formula, symmetry, system, functional, remark, result, expt.
rock-salt BaTe, Fm-3m, "(110) surface, 9.8 Å film", GGA-PBEsol, -, mean distance to the nearest neighbour 3.357 Å; distance between the film's outermost nuclei 7.349 Å; shortest distance between two atoms 3.336 Å, -
berndtite (tin(IV) sulfide), P-3m1, "nanosheet, N = 4 layers", PBEsol+D3(BJ), -, hole mass (harmonic mean over directions) 1.376 m_e, -
rock-salt lead(II) telluride, Fm-3m, "(001) face, film 9.7 angstroms in thickness", SCAN, -, electron affinity 3.72 eV, PbTe (Fm-3m): electron affinity 4.6 eV
In2PAs, R3m, "(11-20) surface, 4.3 Å film", GGA-PBE, -, surface energy 0.40 J/m2, -
NbMo, Cmmm, "(100) face, film 11.3 angstroms in thickness", GGA-PBEsol, doubtful: it includes the strain energy of another functional's geometry, surface energy 3.39 J/m2, -
platinum digermanide, Pnnm, "neutral vacancy on the platinum sublattice, Ge-rich limit, 24-atom supercell", PET-OMat-S (machine-learned potential), -, formation energy 1.30 eV, -
Au3In2Sb, C2/m, "(010) face, film 5.2 angstroms in thickness", GGA-PBEsol, -, work function 4.47 eV, -
ordered Ga0.5Al0.5P0.375As0.625, Pm, "neutral vacancy on the aluminum sublattice (site 4 of 4), 32-atom simulation cell", r²SCAN, -, calculated widest gap near the Fermi level 1.215 eV; calculated gap between filled and empty levels 0.000 eV, -